crystal	symmetry	functional	E$_{form}$ [eV/atom]
AgPt$_3$Ru$_2$	No. 123	PBEsol	0.0
ZnAuZrMg	No. 216	PET-OMat-S (machine-learned potential)	-0.5